HSE run on c-boron nitride, Si(B)-V(N) complex, charge 0, spin 1, about C3v symmetry, nucleus: N with 3 B at 1.55 to 1.57 Å and 1 Si at 1.85 Å, 1.85 Å from the atom with the most spin, mean of 3 alike finished: ¹⁴N isotropic hyperfine coupling constant = 6.46 MHz, nitrogen-14 anisotropic hyperfine parameter (A∥ − a)/2 = 1.02 MHz, quadrupolar coupling constant C_Q for nitrogen-14 = -1.03 MHz, quadrupolar asymmetry parameter η_Q = 0.32, Voronoi spin population of the atom = 0.036 electrons, s contribution to the site's PAW-sphere spin magnetisation = 0.004 electrons
r²SCAN on HSE06 geometries run on gallium nitride (GaN), Be(Ga)-Zn(Ga) complex, charge -1, spin 1/2, about C1 symmetry, nucleus: N with 1 Be at 1.83 Å and 3 Ga at 1.94 to 1.95 Å, 2.82 Å from the atom with the most spin (remark: in a test radical the isotropic part was over 25% off the all-electron value) finished: ¹⁴N isotropic hyperfine coupling constant = 13.1 MHz, nitrogen-14 anisotropic hyperfine parameter (A∥ − a)/2 = 4.39 MHz
DD-PBE0 on HSE06 geometries run on β-silicon nitride, Bi(Si), charge -2, spin 1/2, about Cs symmetry, nucleus: N with 3 Si at 1.74 to 1.75 Å, 3.3 Å from the atom with the most spin, mean of 2 alike finished: ¹⁴N isotropic hyperfine coupling constant = 4.06 MHz, nitrogen-14 anisotropic hyperfine parameter (A∥ − a)/2 = 0.72 MHz, quadrupolar coupling constant C_Q for nitrogen-14 = -2.40 MHz, Voronoi spin population of the atom = 0.025 electrons
HSE run on wurtzite AlN [P63mc], Ca on Al's site next to Li on Al's site, charge -2, spin 1/2, about Cs symmetry, nucleus: N with 4 Al at 1.86 to 1.92 Å, 2.81 Å from the atom with the most spin, mean of 2 alike finished: ¹⁴N isotropic hyperfine coupling constant = 3.15 MHz, nitrogen-14 anisotropic hyperfine parameter (A∥ − a)/2 = 1.88 MHz, quadrupolar coupling constant C_Q for nitrogen-14 = -0.31 MHz, quadrupolar asymmetry parameter η_Q = 0.60, Voronoi spin population of the atom = 0.030 electrons, s contribution to the site's PAW-sphere spin magnetisation = 0.002 electrons
HSE run on orthorhombic disilicon dinitride oxide (Si2N2O) [Cmc2_1], F(O)-O(N) complex, charge +1, spin 1/2, about C1 symmetry, nucleus: N with 3 Si at 1.71 to 1.74 Å, 1.71 Å from the atom with the most spin (remark: this charge is never the stable one) finished: ¹⁴N isotropic hyperfine coupling constant = 22.3 MHz, nitrogen-14 anisotropic hyperfine parameter (A∥ − a)/2 = 2.35 MHz, quadrupolar coupling constant C_Q for nitrogen-14 = -2.24 MHz, quadrupolar asymmetry parameter η_Q = 0.31, Voronoi spin population of the atom = 0.046 electrons, s contribution to the site's PAW-sphere spin magnetisation = 0.007 electrons